AM05 predicts that Cs2N2F (C2/m, no. 12) has a volume of 25 Å³/atom. DFT (PBEsol) gives intermetallic RuCuAl2 (P4/mmm, no. 123) an incompressibility of 171 GPa. r2SCAN meta-GGA predicts that Ti2W2Co2NiPt (Cmmm, no. 65) (ε_biax = -1% in the (001) plane) has a volume of 13 Å³/atom. AM05 predicts that half-Heusler ZrPtPb has an effective mass of electrons of 0.79 m₀. GLLB-SC gives β-acetonitrile (C2H3N) (Cmc21) (at 6 GPa) an effective mass of electrons of 1.02 m₀. AM05 gives intermetallic TaNb2WCo8 (P3m1, no. 156) (remark: doubtful: it includes the strain energy of another functional's geometry) a heat of formation of -0.2 eV atom⁻¹. PET-OMat-S (machine-learned potential) gives Eu2AuGe (Fm-3m) (+0.75% shear strain between [001] and [110]) a total energy per atom referenced to zero strain of 0.127 meV atom⁻¹ and a τ of 0.205 GPa. DFT (PBEsol) gives intermetallic Fe3Co2Ni (C2/m, no. 12) (under 9 GPa pressure) a net magnetic moment μ of 1.6 μ_B/atom.